Simulation summary

compound	symmetry	case	theory	result
rock salt scandium monoselenide	-	-	MS-B86bl	density of states within about 0.4 eV of the Fermi level 0.598 states/eV per atom
Sr<sub>2</sub>Zr<sub>3</sub>O<sub>8</sub>	C2/m	-	HSE06	calculated widest gap near the Fermi level 5.556 eV; calculated gap between filled and empty levels 5.556 eV
ScCuSnS<sub>3</sub>	Cmc2<sub>1</sub>	(110) slab, thickness t = 10.8 Å	r2SCAN	calculated smallest direct gap 1.698 eV
C15 TiCo<sub>2</sub>	Fd-3m	substitutional aluminum on the titanium site, substituted fraction x = 1/8	PET-OMat-S (machine-learned potential)	substitution energy 0.08 eV